When InAlBP3 in Pmn21 is calculated with DFT (PBEsol), the mean electron effective mass is 0.36 electron masses.